DFT results

| Compound | System | Functional | Remark | Minor principal strain imposed on the electrode to fit the film (positive in tension) [%] | Higher principal epitaxial strain of the electrode on the film (tensile positive) [%] |
|---|---|---|---|---|---|
| short-circuited Ti(0001)/wurtzite Zn0.67Mg0.33O(0001)/Ti(0001) capacitor | monodomain film with 8 cation planes, chemically ordered with the minority cation in zigzag chains, lattice mismatch taken up by straining the hcp Ti | r²SCAN+rVV10 | not checked against measurements | -4.2 | -4.2 |
| wurtzite Al0.86Sc0.14N(0001) thin-film capacitor with its top and bottom Ta(111) electrodes shorted together | monodomain layer 8 cation planes thick, lower-fraction cation ordered into zigzag chains, abrupt junctions, bcc Ta strained to be commensurate with the layer | r²SCAN+rVV10 | not checked against measurements | 3.7 | 4.0 |